Computed values

TM predicts that NiSc2In2 (Fmmm, no. 69) has an electronic DOS in a window of about ±0.4 eV centered on the Fermi energy of 0.795 states/eV per atom.
MS-B86bl gives GaAgTi (Amm2, no. 38) (fixed ScAgGa cell) an electronic DOS in a window of about ±0.4 eV centered on the Fermi energy of 0.837 states/eV per atom.
HSE12s gives Ga4Ni4ScMgLa2 (C2/m, no. 12) an electronic DOS in a window of about ±0.4 eV centered on the Fermi energy of 0.637 states/eV per atom and a mixing enthalpy with respect to P-3m1 LaScNi2Ga2 and P-3m1 LaMgNi2Ga2 of 13.34 meV atom⁻¹.
r2SCAN+rVV10 predicts that Zn2Pd3CdMg2 (Immm, no. 71) has an electronic DOS in a window of about ±0.4 eV centered on the Fermi energy of 0.239 states/eV per atom and a mixing enthalpy with respect to Immm Mg3Pd3Zn2 and Immm Cd3Pd3Zn2 of -17.09 meV atom⁻¹.
DFT (PBEsol) gives CrVNb4C2N4 (Cm, no. 8) (+3% equibiaxial strain in (100)) an electronic DOS in a window of about ±0.4 eV centered on the Fermi energy of 0.409 states/eV per atom, a total energy per atom referenced to zero strain of 37.28 meV atom⁻¹ and a mean in-plane normal stress in the tension-positive convention of 19.30 GPa.
DFT-LDA gives RhZrMg (P4/nmm, no. 129) an electronic DOS in a window of about ±0.4 eV centered on the Fermi energy of 0.622 states/eV per atom.
DFT (PBEsol) predicts that NiCu2SiSe4 (Fmm2, no. 42) has an electronic DOS in a window of about ±0.4 eV centered on the Fermi energy of 0.640 states/eV per atom and a maximum atom-resolved spin moment of 0.343 Bohr magnetons.
r2SCAN meta-GGA gives Al3GaTe4 (Pm-3m) an electronic DOS in a window of about ±0.4 eV centered on the Fermi energy of 0.340 states/eV per atom and a highest Γ-point phonon frequency of the simulation cell of 150.3 cm^-1.
SCAN gives PtCo3Si8 (Pm-3m, no. 221) an electronic DOS in a window of about ±0.4 eV centered on the Fermi energy of 0.294 states/eV per atom.
DFT (PBEsol) gives AgZnTi4Zr6 (I4/mmm, no. 139) an electronic DOS in a window of about ±0.4 eV centered on the Fermi energy of 1.139 states/eV per atom.
PBEsol+SOC predicts that cadmium(II) selenide (Fm-3m, no. 225) has an electronic DOS in a window of about ±0.4 eV centered on the Fermi energy of 0.356 states/eV per atom and a highest Γ-point phonon frequency of the simulation cell of 158.2 cm^-1.
mBEEF predicts that In3Ta2HfTi6 (Cmmm, no. 65) has an electronic DOS in a window of about ±0.4 eV centered on the Fermi energy of 1.095 states/eV per atom.
r2SCAN meta-GGA predicts that Ti2Hf3Sc (Amm2, no. 38) has an electronic DOS in a window of about ±0.4 eV centered on the Fermi energy of 0.900 states/eV per atom, a highest Γ-point phonon frequency of the simulation cell of 240.1 cm^-1 and a mixing enthalpy with respect to P-62m ScTi5 and P-62m ScHf5 of 30.68 meV atom⁻¹.
DFT (PBEsol) gives PtNi3Ba8 (R-3m, no. 166) an electronic DOS in a window of about ±0.4 eV centered on the Fermi energy of 0.629 states/eV per atom, a modulus of rigidity (Hill average) of 6.90 GPa, a modulus of elasticity (Hill average) of 17.76 GPa, an elastic stiffness coefficient c11 of 32.33 GPa, an elastic stiffness coefficient c12 of 11.71 GPa and an elastic stiffness coefficient c13 of 7.65 GPa.
DFT-LDA predicts that NiY (P21/m, no. 11) has an electronic DOS in a window of about ±0.4 eV centered on the Fermi energy of 0.774 states/eV per atom.
r2SCAN+SOC predicts that PbZrY (P4/nmm, no. 129) has an electronic DOS in a window of about ±0.4 eV centered on the Fermi energy of 0.693 states/eV per atom.